First-principles data

| formula | system | theory | remark | surface binding energy of the adsorbate, E_b (negative if bound) [eV] |
|---|---|---|---|---|
| (CH3)2NNH2 adsorbate on Ru(0001) with a preadsorbed chd density of 1.9 nm⁻² | 1.59 nm² cell, chd: 1,3-cyclohexadiene | optB88-vdW//rev-vdW-DF2 | the same calculation in rev-vdW-DF2 missed its lab check on clean surfaces | -1.39 |